First-principles data

With GFN1-xTB (tight binding), we obtain for In2Ga2AlAs5 [Cm, monoclinic] (uniaxial [001] strain of +1%) (remark: doubtful: the reference from which the result counts may be unsound) an energy relative to the unstrained cell of -5.251 meV/atom.
With DFT-PBE, we obtain for SnGeSiN4 [Pm, monoclinic] (-1% isotropic strain within the (100) plane) an energy relative to the unstrained cell of 2.005 meV/atom and a mean in-plane stress, positive in tension of -2.345 GPa.
With DFT-PBE, we obtain for CdZrCSe [P3m1, trigonal] (uniaxial [0001] strain of -1%) an energy relative to the unstrained cell of 0.483 meV/atom and a uniaxial stress, positive in tension of -0.500 GPa.
With DFT-PBEsol, we obtain for a sheet of BSb (-1% equibiaxial in-plane strain) an energy relative to the unstrained cell of 5.096 meV/atom and a mean in-plane stress, positive in tension of -1.414 N/m.
With EAM (force field), we obtain for TiTaWCo9 [P3m1, trigonal] (uniaxial [0001] strain of -1.2%) an energy relative to the unstrained cell of 1.528 meV/atom and a uniaxial stress, positive in tension of -3.265 GPa.
Calculations on Mn3Sn [P6_3/mmc, hexagonal] (+0.8% isotropic strain within the (0001) plane) with PET-OMat-S (machine-learned potential) yield an energy relative to the unstrained cell of 1.540 meV/atom and a mean in-plane stress, positive in tension of 2.268 GPa.
With CHGNet 0.3.0 (machine-learned potential), we obtain for pseudobrookite Fe2TiO5 (-1.5% isotropic strain within the (100) plane) an energy relative to the unstrained cell of 2.999 meV/atom and a mean in-plane stress, positive in tension of -2.758 GPa.
Calculations on CdZnS2 [P3m1, trigonal] (-2.4% isotropic strain within the (0001) plane) with AM05 yield an energy relative to the unstrained cell of 10.04 meV/atom and a mean in-plane stress, positive in tension of -2.813 GPa.